Computed values

CH3CH* → CH3C* + H* on Mo(321)
functional: optB88-vdW//rev-vdW-DF2
remark: the same calculation in rev-vdW-DF2 missed its lab check
reaction barrier measured from the adsorbed reactant: 0.34 eV

elementary step CH3CO* + * → CH3* + CO* on Ru(10-11)
functional: optB88-vdW//rev-vdW-DF2
remark: the same calculation in rev-vdW-DF2 missed its lab check
reaction barrier measured from the adsorbed reactant: 1.09 eV